SnGe₄C (I4̄m2), -0.75% biaxial strain in the (001) plane; r2SCAN meta-GGA; ΔE vs. the undeformed cell: 1.188 meV per atom; mean biaxial stress (tension positive): -1.085 GPa